Formula; Case; Theory; Remark; Result
bare β-Si3N4 (0001) surface; "surface N atom (bonded to 2 Si, and to N of the adsorbate; 0.3 Å below the adsorbate-free surface's top heavy atom) beside intact adsorbed N2O, θ = 0.67 nm⁻²"; PBEsol ΔSCF on r2SCAN+rVV10 geometries; "its lab check passed, but had no case like this; the surface is metastable, as it has a lower form"; "binding energy Eb of the nitrogen 1s level with respect to the vacuum level of the surface without adsorbates (calibrated to one measured line) 404.99 eV; N 1s chemical shift referenced to the substrate's own N 1s line 2.18 eV"
a-InZnO (In:Zn = 1:2); "O atom (bonded to 1 In and 3 Zn; 3.44 Å from the defect) at an O vacancy holding two H (charge +2; as one H on metal and a hydroxyl; the missing O was bonded to 2 In and 2 Zn; nearest metals Zn at 1.9 Å, In at 2.4 Å, Zn at 2.7 Å, In at 2.7 Å and Zn at 3.1 Å)"; HSE06 on r2SCAN geometries; "such values missed their lab check; a learned potential made the glass"; C_Q(¹⁷O) -1.05 MHz
gas-phase reaction of RuCl4 with (CH3)3CNH2 to form Ru((CH3)3CNH)Cl3 by proton transfer and HCl elimination; -; ωB97M-V//ωB97X-D3(BJ); "this method missed its lab check on activation energies; a ground state's spin is unsure"; Δ‡H at 298 K (singlet PES, referenced to separated reactants) 22.4 kJ mol⁻¹
an extra F atom in amorphous Ta75Si25; in one cell, at the most stable site, with nearby atoms Ta 2.06, Ta 2.18, Ta 2.21, Ta 2.25 Å away, without zero-point energy; r²SCAN; "not checked against measurements; a most stable site has a host atom moved to another place, and a lower one may have been missed; a learned potential made the glass"; dissolution energy per atom from gaseous F2 at the most stable site -2.76 eV